DFT results

1. Na4(AsO4)(OH) (space group No. 62): HSE06 computed direct gap E_g^dir 5.55 eV
2. Cu2Hg3S4 (space group No. 15): HSE06 computed direct gap E_g^dir 0.78 eV, computed E_gap with SO coupling 0.80 eV